Calculated properties

Task: estimate the r²SCAN result for the (110) surface of CsNa2Bi in Fm-3m (11.5 Å film).
Answer: mean distance to the nearest neighbour 3.339 Å, distance between the film's outermost nuclei 12.14 Å and shortest distance between two atoms 3.141 Å

Task: estimate the PBEsol result for the (001) surface of CdSnGe2O6 in C2/c (5.3 Å film).
Answer: mean distance to the nearest neighbour 1.830 Å, distance between the film's outermost nuclei 4.142 Å and shortest distance between two atoms 1.711 Å

Task: estimate the PBEsol result for the (11-20) face of Co2Rh3Ru3 in R-3m, #166 (thickness t = 4.0 Å).
Answer: mean distance to the nearest neighbour 2.434 Å, distance between the film's outermost nuclei 2.497 Å and shortest distance between two atoms 2.227 Å

Task: estimate the PBEsol result for the (010) face of Ir5Mn in Cmmm, #65 (thickness t = 17.0 Å).
Answer: mean distance to the nearest neighbour 2.619 Å, distance between the film's outermost nuclei 14.92 Å and shortest distance between two atoms 2.559 Å

Q: What does r²SCAN give for the (100) face of NiRuSrSi2 in I-4m2, #119 (thickness t = 6.0 Å)?
A: The mean distance to the nearest neighbour is 2.461 Å, the distance between the film's outermost nuclei is 4.649 Å and the shortest distance between two atoms is 2.199 Å.

Q: What does r²SCAN give for the (111) face of L12 Cu3Ag in Pm-3m, #221 (thickness t = 4.3 Å)?
A: The mean distance to the nearest neighbour is 2.530 Å, the distance between the film's outermost nuclei is 2.585 Å and the shortest distance between two atoms is 2.488 Å.

Task: estimate the r²SCAN result for the (11-20) surface of Si5C3 in P3m1 (6.3 Å film).
Answer: mean distance to the nearest neighbour 1.819 Å, distance between the film's outermost nuclei 6.191 Å and shortest distance between two atoms 1.746 Å

Q: What does r²SCAN give for the (100) face of Zn2Pd8Pt in C2/m, #12 (thickness t = 20.1 Å)?
A: The mean distance to the nearest neighbour is 2.698 Å, the distance between the film's outermost nuclei is 19.45 Å and the shortest distance between two atoms is 2.633 Å.

Q: What does r²SCAN give for the (001) surface of CdGa2GeO6 in C2/c (5.2 Å film)?
A: The mean distance to the nearest neighbour is 1.865 Å, the distance between the film's outermost nuclei is 4.402 Å and the shortest distance between two atoms is 1.752 Å.

Task: estimate the r²SCAN result for the (100) face of WTiO3 in C2/m, #12 (thickness t = 5.2 Å).
Answer: mean distance to the nearest neighbour 1.962 Å, distance between the film's outermost nuclei 4.723 Å and shortest distance between two atoms 1.788 Å

Task: estimate the r²SCAN result for the (100) surface of Ti3Pt3Ge2Si in Imm2 (8.3 Å film).
Answer: mean distance to the nearest neighbour 2.492 Å, distance between the film's outermost nuclei 6.402 Å and shortest distance between two atoms 2.401 Å

Task: estimate the PBEsol result for a (001) film of Sc2N (≈7 Å thick, Sc → Ti substitution at the outermost Sc sites).
Answer: mean distance to the nearest neighbour 2.198 Å, height between the outermost atoms 4.638 Å and distance from a replaced site to the nearest atom of the rest of the film 2.223 Å

Task: estimate the r²SCAN result for the (010) face of Ga4Au2Sr3 in C2/m, #12 (thickness t = 4.5 Å).
Answer: mean distance to the nearest neighbour 2.737 Å, distance between the film's outermost nuclei 2.853 Å and shortest distance between two atoms 2.550 Å

Task: estimate the HSE06+D3 result for a sheet of TiHf3S2Se6 in C2/m, #12 (2-layer-thick film).
Answer: mean distance to the nearest neighbour 2.566 Å, height between the outermost atoms 9.549 Å and mean spacing of the layers 6.303 Å

Q: What does PBEsol give for the (110) face of Zn3FeSc4 in P4/mmm, #123 (thickness t = 6.8 Å)?
A: The mean distance to the nearest neighbour is 2.729 Å, the distance between the film's outermost nuclei is 4.618 Å and the shortest distance between two atoms is 2.500 Å.

Task: estimate the r²SCAN result for the (11-20) face of AlHf6N in R-3, #148 (thickness t = 4.1 Å).
Answer: mean distance to the nearest neighbour 2.243 Å, distance between the film's outermost nuclei 3.166 Å and shortest distance between two atoms 2.071 Å

Task: estimate the PBEsol result for the (110) surface of Sc4FeAl3 in P4/mmm (11.3 Å film).
Answer: mean distance to the nearest neighbour 2.786 Å, distance between the film's outermost nuclei 9.281 Å and shortest distance between two atoms 2.501 Å

Q: What does r²SCAN give for the (11-20) face of Pt2Fe in P63/mmc, #194 (thickness t = 8.6 Å)?
A: The mean distance to the nearest neighbour is 2.549 Å, the distance between the film's outermost nuclei is 6.524 Å and the shortest distance between two atoms is 2.468 Å.

Q: What does r²SCAN give for the (10-10) face of AuTi6As2 in P-62m, #189 (thickness t = 12.1 Å)?
A: The mean distance to the nearest neighbour is 2.615 Å, the distance between the film's outermost nuclei is 10.47 Å and the shortest distance between two atoms is 2.571 Å.

Task: estimate the r²SCAN result for the (11-20) surface of Cu6InSn in P-6m2 (10.9 Å film).
Answer: mean distance to the nearest neighbour 2.516 Å, distance between the film's outermost nuclei 9.988 Å and shortest distance between two atoms 2.410 Å

Q: What does r²SCAN give for the (110) face of VNbTi in P4/nmm, #129 (thickness t = 8.9 Å)?
A: The mean distance to the nearest neighbour is 2.552 Å, the distance between the film's outermost nuclei is 6.802 Å and the shortest distance between two atoms is 2.331 Å.

Task: estimate the r²SCAN result for the (11-20) face of Al6NiCo in R3m, #160 (thickness t = 4.1 Å).
Answer: mean distance to the nearest neighbour 2.567 Å, distance between the film's outermost nuclei 2.877 Å and shortest distance between two atoms 2.237 Å

Task: estimate the PBEsol result for the (001) face of PtRh5Cr6 in Immm, #71 (thickness t = 16.7 Å) (remark: doubtful).
Answer: mean distance to the nearest neighbour 2.587 Å, distance between the film's outermost nuclei 15.06 Å and shortest distance between two atoms 2.556 Å

Q: What does r²SCAN give for the (010) face of Mo3Hf2Si4 in P21/c, #14 (thickness t = 10.0 Å)?
A: The mean distance to the nearest neighbour is 2.512 Å, the distance between the film's outermost nuclei is 8.565 Å and the shortest distance between two atoms is 2.368 Å.